Computed values

Within PBEsol, a neutral W monovacancy in tetragonal tungsten silicide (I4/mmm) (-0.5% biaxial strain in the (001) plane, 27-atom supercell) is found to have an average outward relaxation of the first-neighbor shell around the defect of -0.034 angstrom and a maximum host-atom displacement Δr_max of 0.049 angstrom.

A neutral Nb monovacancy (6-fold site) in NbTaCN (P3) (36-atom supercell) was studied in PBE, where its average outward relaxation of the first-neighbor shell around the defect equals 0.086 angstrom and its maximum host-atom displacement Δr_max equals 0.108 angstrom.

Within r2SCAN, a neutral As-on-Ge antisite in chalcopyrite CdGeAs2 (I-42d) (32-atom cell) is found to have an average outward relaxation of the first-neighbor shell around the defect of 0.069 angstrom and a maximum host-atom displacement Δr_max of 0.069 angstrom.

A neutral Rb monovacancy (next to 3 As, 1 P and 7 Rb) in ordered Rb3P0.5As0.5 (P-6m2) (24-atom supercell) was studied in PBE, where its average outward relaxation of the first-neighbor shell around the defect equals -0.207 angstrom and its maximum host-atom displacement Δr_max equals 0.758 angstrom.

Neutral Ge on the Sn site (next to 1 Ge and 3 Si) in ordered Sn0.2Ge0.1Si0.7 (Cm) (30-atom supercell) was studied in r2SCAN, where its average outward relaxation of the first-neighbor shell around the defect equals -0.135 angstrom and its maximum host-atom displacement Δr_max equals 0.139 angstrom.

A neutral Ti monovacancy in Pt2TiS2Se4 (P3m1) (36-atom supercell) was studied in PBE+D3(BJ), where its average outward relaxation of the first-neighbor shell around the defect equals 0.043 angstrom and its maximum host-atom displacement Δr_max equals 0.216 angstrom.

A neutral S vacancy (site 3 of 3) in WVS3Se (P3m1) (24-atom cell) was studied in PBE+D3(BJ), where its average outward relaxation of the first-neighbor shell around the defect equals -0.037 angstrom and its maximum host-atom displacement Δr_max equals 0.046 angstrom.

Neutral Ti on the Ga site in Ga3Ti (Pm-3m) (32-atom supercell) was studied in r2SCAN, where its average outward relaxation of the first-neighbor shell around the defect equals -0.017 angstrom and its maximum host-atom displacement Δr_max equals 0.108 angstrom.

A neutral Zn-on-Cu antisite (site 3 of 3) in CuZnO2 (P3m1) (48-atom cell) was studied in r2SCAN, where its average outward relaxation of the first-neighbor shell around the defect equals 0.017 angstrom and its maximum host-atom displacement Δr_max equals 0.051 angstrom.

Within PBEsol, a neutral Au vacancy in AuCd (R-3m) (32-atom cell) is found to have an average outward relaxation of the first-neighbor shell around the defect of -0.045 angstrom and a maximum host-atom displacement Δr_max of 0.066 angstrom.

Within PBE, a neutral S monovacancy (site 5 of 5) in Zn3Cd3S5Te (P3m1) (36-atom supercell) is found to have an average outward relaxation of the first-neighbor shell around the defect of -0.319 angstrom and a maximum host-atom displacement Δr_max of 0.477 angstrom.

A neutral Te monovacancy (10-fold site) in TiBaTe2H2 (Pmm2) (24-atom supercell, +0.75% in-plane biaxial strain, (100)-oriented in the ordered crystal's frame) was studied in PBE, where its average outward relaxation of the first-neighbor shell around the defect equals -0.148 angstrom and its maximum host-atom displacement Δr_max equals 0.706 angstrom.

Within PBEsol, a neutral P monovacancy (next to 1 Al and 3 Ga) in ordered Ga0.5Al0.5P (Pmn21) (+1.5% biaxial strain in the (001) plane, 32-atom supercell) is found to have an average outward relaxation of the first-neighbor shell around the defect of -0.154 angstrom and a maximum host-atom displacement Δr_max of 0.418 angstrom.

Within PBEsol, neutral Ga on the Sc site in Al2GaScO6 (R3) (40-atom supercell) is found to have an average outward relaxation of the first-neighbor shell around the defect of -0.065 angstrom and a maximum host-atom displacement Δr_max of 0.094 angstrom.

Within PBEsol, a neutral Ca monovacancy in Ca2K3SbO6 (Fddd) (24-atom supercell) is found to have an average outward relaxation of the first-neighbor shell around the defect of 0.172 angstrom and a maximum host-atom displacement Δr_max of 0.204 angstrom.

Neutral Zr on the Fe site in C15 Fe2Zr (24-atom supercell) was studied in PBEsol, where its average outward relaxation of the first-neighbor shell around the defect equals 0.080 angstrom and its maximum host-atom displacement Δr_max equals 0.095 angstrom.